Computed values

Q: What does DFT (r2SCAN) give for Ti8Cu3Ag [P4/mmm]?
A: The imaginary dielectric function ε2 (interband only) at 3 eV is 12 and the imaginary dielectric function ε2 (interband only) at 5 eV is 6.5.

Task: estimate the DFT (r2SCAN) result for CuAu4Zn2Ge [R-3m].
Answer: imaginary dielectric function ε2 (interband only) at 0.5 eV 59, imaginary dielectric function ε2 (interband only) at 0.75 eV 48, imaginary dielectric function ε2 (interband only) at 1 eV 36, imaginary dielectric function ε2 (interband only) at 1.25 eV 37, imaginary dielectric function ε2 (interband only) at 1.5 eV 34 and imaginary dielectric function ε2 (interband only) at 2 eV 23

Q: What does r2SCAN+rVV10 give for La4SiPTe2 [P2/m]?
A: The imaginary dielectric function ε2 (interband only) at 0.5 eV is 0.79, the imaginary dielectric function ε2 (interband only) at 0.75 eV is 0.54, the imaginary dielectric function ε2 (interband only) at 1 eV is 2.2, the imaginary dielectric function ε2 (interband only) at 1.25 eV is 6.6, the imaginary dielectric function ε2 (interband only) at 1.5 eV is 7.6 and the imaginary dielectric function ε2 (interband only) at 2 eV is 4.9.

Task: estimate the DFT (r2SCAN) result for NbAu3 [P4/mmm].
Answer: imaginary dielectric function ε2 (interband only) at 0.5 eV 76, imaginary dielectric function ε2 (interband only) at 0.75 eV 53, imaginary dielectric function ε2 (interband only) at 1 eV 35, imaginary dielectric function ε2 (interband only) at 1.25 eV 27, imaginary dielectric function ε2 (interband only) at 1.5 eV 23 and imaginary dielectric function ε2 (interband only) at 2 eV 17